## Ti substituting for Co at the coincidence interface of Si-terminated CoSi2(111) with Ru(0001), substituting on the most compressed Co site, one solute atom per 0.86 nm², matched at 7:13 surface cells, rotated by 5.2°, Ru strained by 2% and 2%
DFT-r2SCAN results
remark: not checked against measurements; an idealized interface, with no sites tried inside the Ru; the solute relaxes over 1 Å off that site
segregation energy from its most stable form, off the lattice sites beside an empty Co site, in bulk CoSi2 (negative if bound): -0.52 eV